DFT results

A C atom (in C2H6Al; bonded to 3 H and Al) of reacted AlMe3 (split into C2H6Al (on O and Zn) and CH3 (on In)) on bare non-crystalline InGaZnO4 (adsorbed at an areal density of 0.86/nm²) was studied in r2SCAN+rVV10 (remark: one small patch, and a learned potential made the glass; other products may be lower), where its length of the shortest carbon–hydrogen bond equals 1.09 angstrom, its longest C–H bond length equals 1.10 angstrom, its internuclear distance of the carbon-aluminum bond equals 1.95 angstrom and its height relative to the topmost heavy atom of the surface before adsorption equals 1.0 angstrom.
Within a collision-limit estimate on ωB97M-V//PBE0-D3(BJ), the gas-phase reaction WCl5Br → WCl5 + Br (remark: not checked against measurements; unsure, as CCSD(T) disagrees; spin-orbit coupling is treated only roughly) is found to have an upper bound on log10(k∞/s⁻¹) at 200 °C of 5.5, an upper bound on log10(k∞/s⁻¹) at 300 °C of 7.5 and an upper bound on log10(k∞/s⁻¹) at 400 °C of 8.9.
a shorted capacitor of polar (Pca21) Hf0.5Zr0.5O2 (001) between W(110) electrodes (8 cation planes thick, ordered alloy, bcc W strained to fit the film, abrupt single-domain model, polarization counted from cubic fluorite, with Ti in place of all the outermost cations at its top interface, at the top electrode) was studied in LDA on r2SCAN+rVV10 geometries (remark: the same calculation in r2SCAN+rVV10 missed its lab check; includes any change in the interface's bonding), where its Φn(P away from electrode) − Φn(P toward electrode) equals -0.12 eV.
The etch step *RuOCl2 + *Cl → RuOCl3(g) (the Ru is an adatom, and takes Cl from the terrace) on Ru(0001) at a terrace loading of 6.0 Cl/nm² (cell area 1.01 nm²) was studied in r2SCAN+rVV10 (remark: not checked against measurements), where its ΔE to the adsorbed final state, prior to desorption equals 0.16 eV and its reaction energy to the adsorbed product in its lowest form found equals -0.38 eV.
wurtzite GaN with Y on 8.33% of the cation sites ((0001) film at -3% biaxial strain, one quasi-random Ga44Y4N48 cell, uniform polarization reversal through the layered hexagonal structure) was studied in HSE06 on r2SCAN+rVV10 geometries (remark: not checked against measurements), where its polarisation switching barrier equals 599.3 meV per formula unit.
Within PBE0-D3(BJ), the gas-phase reaction InCl2(NC4H8) → InCl2 + NC4H8 (NC4H8: pyrrolidino) (remark: not checked against measurements) is found to have a bond dissociation enthalpy, ΔH_298 of 207.3 kJ mol⁻¹ and a ΔS_rxn at 298 K and 1 bar of 176 J/(mol K).
An O vacancy holding two H (charge +1; as two H on metals; the missing O was bonded to 1 In and 3 Zn; nearest metals Zn at 2.0 Å, Zn at 2.1 Å, In at 2.2 Å, Zn at 2.8 Å and Zn at 3.3 Å) in amorphous oxide with a metal composition of In:Ga:Zn = 3:1:1 was studied in r2SCAN meta-GGA (remark: not checked against measurements; a learned potential made the glass; the structure isn't a minimum in HSE06; this form is never the stable one in HSE06), where its root-mean-square width of the entire electron spin resonance spectrum arising from indium, gallium and hydrogen hyperfine interactions equals 12.4 mT, its standard deviation of the full EPR spectrum due to In, Ga and H hyperfine splittings excluding the largest-contributing nucleus equals 6.6 mT and its normalized participation ratio of the spin density (~170-atom cell) equals 0.069.
Cl in place of one Si atom in the top plane of the Si-terminated MnP-type RhSi(011) surface (c > a > b cell setting, Cl does not stay on the site when relaxed) was studied in rev-vdW-DF2 (remark: metastable, as the impurity lies lower away from the site), where its vertical offset of Cl above the highest atoms of the clean substrate equals 1.10 angstrom, its Δr(Cl) relative to the lattice site equals 1.68 angstrom, its d_min(Cl–Rh) equals 2.39 angstrom, its q_Bader(Cl) equals -0.44 e and its max. host atom displacement equals 0.20 angstrom.
Within PBE0-D3(BJ)//ωB97X-D3(BJ), dissociative electron attachment to gas-phase SiH2FI yielding F⁻ and SiH2I (remark: not checked against measurements) is found to have a thermochemical threshold Eth(0 K) of 2.93 eV.
Within ωB97M-V/SMD//B3LYP-D4 with 12 explicit outer waters, aqueous-phase [Co(CH2N5)(H2O)5]2+ (octahedral, quintet, ligand bound by 1 ring N; ligand, in any protonation state: 5-aminotetrazolate) (remark: a ligand is largely a radical, so the oxidation state is only formal) is found to have a net intrinsic atomic orbital charge of the outer-sphere water molecules of 0.54 e.
A Mo atom occupying an In lattice site (Mo_{In}) in c-indium oxide (lowest-energy configuration for each charge state) was studied in HSE06 hybrid DFT (remark: not checked against measurements), where its formation enthalpy change ΔHf of the defect (q = +3, EF = E_VBM) at -1.5% hydrostatic volumetric strain equals 20 meV, its formation enthalpy change ΔHf of the defect (q = +3, EF = E_VBM) at +1.5% hydrostatic volumetric strain equals -28 meV, its strain-induced change in formation energy of the defect in charge state +3 with the Fermi level at the valence band maximum, most favourable orientation, (001) biaxial strain of -2% equals 98 meV, its strain-induced change in formation energy of the defect in charge state +3 with the Fermi level at the valence band maximum, most favourable orientation, (001) biaxial strain of +2% equals -4 meV, its change in defect formation energy at -1% strain under uniaxial stress along [110] for charge state +3, most favorable orientation, Fermi level at the VBM equals 10 meV and its change in defect formation energy at +1% strain under uniaxial stress along [110] for charge state +3, most favorable orientation, Fermi level at the VBM equals -19 meV.
The etch step (*O)2GeF2 + H2O(g) → (*O)GeF2(OH) + *OH (H2O breaking the Ge-O back bond; once the site has reacted with 1 HF; Ge in place of the reacting Si atom) on SiO2(101) surface in the α-cristobalite phase with a silanol number of 4.9 OH/nm² (single silanols) (in-plane cell area of 1.63 nm²) was studied in transition-state theory on rev-vdW-DF2//r2SCAN+rVV10 (remark: r2SCAN+rVV10 missed its lab check on barriers), where its log₁₀ of the barrier-crossing rate (s⁻¹ per free site) from the gas phase at 25 °C and 1 Torr equals -0.4, its log₁₀ of the barrier-crossing rate (s⁻¹ per free site) from the gas phase at 250 °C and 1 Torr equals 0.2, its log₁₀ of the barrier-crossing rate (s⁻¹ per free site) from the gas phase at 600 °C and 1 Torr equals 0.7, its common logarithm of the rate coefficient in s⁻¹ for crossing the barrier from the adsorbed state at 25 °C equals 4.2, its common logarithm of the rate coefficient in s⁻¹ for crossing the barrier from the adsorbed state at 250 °C equals 7.8 and its common logarithm of the rate coefficient in s⁻¹ for crossing the barrier from the adsorbed state at 600 °C equals 9.7.
Within r2SCAN-D4//ωB97X-D3(BJ), the gas-phase dissociation Ti(NEt2) → Ti + NEt2 (remark: not checked against measurements; a ground state's spin is unsure) is found to have a bond cleavage energy at 0 K of 3.48 eV.
monoclinic Hf0.5Zr0.5O2, space group P21/c, doped with europium (18.8% of cation sites) and containing 4.69% compensating oxygen vacancies (cell and ions relaxed to zero stress, single Hf13Zr13Eu6O61 SQS cell) was studied in r2SCAN+rVV10 (remark: not checked against measurements), where its Hill-averaged bulk modulus equals 180 GPa and its Hill-averaged shear modulus equals 82 GPa.
the surface step CHCCCH2CHC* + O* → CHCCCHCHC* + OH* on the (211) face of rhodium was studied in r2SCAN+rVV10//rev-vdW-DF2 (remark: the same calculation in rev-vdW-DF2 missed its lab check; the slab's lower magnetic state isn't used), where its ΔE‡ from the separately adsorbed reactants equals 1.26 eV.
An O atom (bonded to 3 Al at 1.78 to 1.89 Å; 5.5 Å into the amorphous Al2O3 from the interface) in a stack of all-amorphous Al2O3-on-SiO2 stack was studied in r2SCAN ΔSCF on HSE06 geometries (remark: atoms' shifts narrowly missed their lab check; one small model of the interface), where its O 1s XPS peak shift towards higher binding energy from the average position inside the amorphous Al2O3 equals 0.49 eV.